Calculations on skutterudite-type nickel triphosphide (temperature: 1200) with PET-MAD, by classical dynamics at 300 K yield a linear thermal expansion at 300 K in dynamics under a universal potential of 10.4 10⁻⁶/K.
With PET-MAD, by classical dynamics at 300 K, we obtain for Nb5Ni6Sn6 (Cm) (temperature: 1200) a linear thermal expansion at 300 K in dynamics under a universal potential of 8.4 10⁻⁶/K.
Calculations on MgHfZr2N4 (P4/mmm) (temperature: 1600) with PET-MAD, by classical dynamics at 300 K yield a linear thermal expansion at 300 K in dynamics under a universal potential of 9.4 10⁻⁶/K.
Calculations on CaNb2O4 (Cmm2) (temperature: 1200) with PET-MAD, by classical dynamics at 300 K yield a linear thermal expansion at 300 K in dynamics under a universal potential of 7.8 10⁻⁶/K.
With PET-MAD, by classical dynamics at 300 K, we obtain for Au2In3 (P63/mmc) (temperature: 1200) a linear thermal expansion at 300 K in dynamics under a universal potential of 23.3 10⁻⁶/K.
With PET-MAD, by classical dynamics at 300 K, we obtain for Zr5Ge4 (P1) (temperature: 1200) a linear thermal expansion at 300 K in dynamics under a universal potential of 8.4 10⁻⁶/K.
With PET-MAD, by classical dynamics at 300 K, we obtain for Ca2Sc8Pt9 (R-3m) (temperature: 1200) a linear thermal expansion at 300 K in dynamics under a universal potential of 14.4 10⁻⁶/K.
With PET-MAD, by classical dynamics at 300 K, we obtain for TaNbC2 (I41/amd) (temperature: 1600) a linear thermal expansion at 300 K in dynamics under a universal potential of 7.4 10⁻⁶/K.
Calculations on half-Heusler LiMgSb (temperature: 1200) with PET-MAD, by classical dynamics at 300 K yield a linear thermal expansion at 300 K in dynamics under a universal potential of 19.4 10⁻⁶/K.